[AM05] ordered Cd₀.₇₅Zn₀.₂₅I₂, 2D sheet: harmonic mean of the directional hole effective masses = 0.558 m_0
[PBE] La₂YAl₃O₉ (#65), +2.4% biaxial strain in the (001) plane (remark: doubtful): harmonic mean of the directional hole effective masses = 0.871 m_0
[GLLB-SC] ordered MoSe₀.₅Te₁.₅ (#187) (remark: doubtful): harmonic mean of the directional hole effective masses = 1.145 m_0
[PBEsol] β-GaAlO₃, +3.6% shear strain between [001] and [010]: harmonic mean of the directional hole effective masses = 4.180 m_0, E(ε) − E(0) = 2.259 meV per atom, shearing stress = 2.023 GPa
[PBEsol] YSc₄InN₆ (#12), +2.4% biaxial strain in the (001) plane, other dimensions held: harmonic mean of the directional hole effective masses = 0.466 m_0, E(ε) − E(0) = 19.43 meV per atom, average in-plane stress (tensile positive) = 10.55 GPa
[PBE+U] CdNiO₂ (#166): harmonic mean of the directional hole effective masses = 1.101 m_0, maximum spin magnetic moment on a single atom = 1.726 μ_B
[PBEsol] LiInO₂ (#187): harmonic mean of the directional hole effective masses = 0.944 m_0
[r2SCAN] ZrO2 (P42/nmc), +4.5% shear strain between [001] and [100] (remark: doubtful): harmonic mean of the directional hole effective masses = 1.614 m_0
[rSCAN] HfSiC₂ (#156) (remark: doubtful): harmonic mean of the directional hole effective masses = 2.231 m_0
[PBEsol] LiCaHSnO₄ (#4) (remark: doubtful): harmonic mean of the directional hole effective masses = 2.148 m_0
[PBE] Pb₂ZrGeO₆ (#25): harmonic mean of the directional hole effective masses = 0.503 m_0
[PBEsol] ordered Ti₀.₅Zr₀.₅O₂ (#166), at 10 GPa: harmonic mean of the directional hole effective masses = 0.719 m_0
[r2SCAN] rutile GeO₂, +1% biaxial strain in the (001) plane: harmonic mean of the directional hole effective masses = 1.322 m_0, E(ε) − E(0) = 2.219 meV per atom, average in-plane stress (tensile positive) = 3.728 GPa
[PBEsol] LaBiIn₂O₆ (#155): harmonic mean of the directional hole effective masses = 1.889 m_0
[LDA] ordered Zn₀.₅Cd₀.₅In₂Se₄ (#5), +1% uniaxial strain along [001]: harmonic mean of the directional hole effective masses = 0.253 m_0
[GLLB-SC] GeY2Sb2Te7 (P3m1): harmonic mean of the directional hole effective masses = 0.305 m_0
[PBE] In₅ScN₆ (#8): harmonic mean of the directional hole effective masses = 0.287 m_0
[PBEsol] CsI (Fm-3m): harmonic mean of the directional hole effective masses = 1.129 m_0
[LDA] ordered ScIn₀.₅Al₀.₅O₃ (#146), +2% biaxial strain in the (0001) plane, other dimensions held (remark: doubtful): harmonic mean of the directional hole effective masses = 1.706 m_0
[PBE+D3] 2H-AgGaO₂, -3.6% biaxial strain in the (0001) plane: harmonic mean of the directional hole effective masses = 1.236 m_0
[PBEsol] 4H-CdTe (#186): harmonic mean of the directional hole effective masses = 0.154 m_0 [expt.: CdTe (zincblende, F-43m): hole mass = 0.63 m_e (300 K)]
[PBE+D3(BJ)] InB₇N₈ (#35) (remark: doubtful): harmonic mean of the directional hole effective masses = 0.671 m_0
[PBEsol+D3] MgO (#225): harmonic mean of the directional hole effective masses = 0.847 m_0
[PBEsol] KLaMg₂O₄ (#123), -1.5% biaxial strain in the (001) plane (remark: doubtful): harmonic mean of the directional hole effective masses = 1.538 m_0
[PBEsol] ordered Ga₀.₅Al₀.₅Sb₀.₂₅P₀.₂₅As₀.₅ (#39), -3% biaxial strain in the (010) plane (remark: doubtful: the gap is so narrow that the bands may be inverted): harmonic mean of the directional hole effective masses = 0.154 m_0
[GLLB-SC] Sr2SnTiO6 (Fm-3m) (remark: doubtful): harmonic mean of the directional hole effective masses = 1.465 m_0
[PBE] ordered Sn₀.₅Si₀.₅O₂ (#65), +1.5% shear strain between [010] and [100]: harmonic mean of the directional hole effective masses = 1.491 m_0
[GLLB-SC] AlB₇N₈ (#8), at 4 GPa (remark: doubtful): harmonic mean of the directional hole effective masses = 1.081 m_0
[LDA] Mo4S4SeTe3 (Pm), +1% biaxial strain in the (001) plane: harmonic mean of the directional hole effective masses = 1.091 m_0
[r2SCAN] perovskite LaLuO₃: harmonic mean of the directional hole effective masses = 1.094 m_0
[optB88-vdW] ordered W₀.₂₅Mo₀.₇₅Te₂ (#44), -2.4% biaxial strain in the (001) plane: harmonic mean of the directional hole effective masses = 1.312 m_0
[PBEsol] CuGaSiO₄ (#9) (remark: doubtful): harmonic mean of the directional hole effective masses = 5.376 m_0